compound; functional; remark; normal stiffness [GPa/nm]
bilayer of FeBr3; r2SCAN+rVV10; this method failed a lab check: normal stiffness; 44.0
bilayer of AuBr; r2SCAN+rVV10; this method failed a lab check: normal stiffness; 37.3